Simulation summary

Crystal, Space group, Theory, DOS within ~0.2 eV of EF [states/eV per atom]
hafnium niobium ruthenium nitride (HfNb₂RuN₄), "P3m1, trigonal", WC, 0.301